Density, by material and method

KSbS2 (C2/c). Experiment gives 3.26 g/cm³ (monoclinic, X-ray density). Calculations give 2.99 g/cm³ with PBE, 3.07 g/cm³ with HSE06 and 3.13 g/cm³ with r2SCAN.

Sm2O2S (P-3m1). Experiment gives 6.9 g/cm³ (hexagonal) and 6.87 g/cm³ (X-ray). Calculations give 7.16 g/cm³ with PBEsol and 6.8 g/cm³ with r2SCAN.

K2Hg6S7 (P-421m). Measurements give 6.43 g/cm³ (X-ray density). Calculations give 6.12 g/cm³ with HSEsol and 6.27 g/cm³ with r2SCAN.

CuAlO(AsO4) (P21/c). Measurements give 3.93 g/cm³ (urusovite, calculated from X-ray cell). Calculations give 3.92 g/cm³ with r2SCAN.